Computed values

Compound, Space group, Method, Density ρ [g/cc], ⟨dNN⟩ [Å], Cell length a [Å], Lattice constant b [Å], Cell parameter along the c axis [Å], β (conventional cell) [°]
Al3In3PSb5, #6, GGA-PBEsol, 4.897, 2.625, 7.627, 4.395, 10.77, 90.17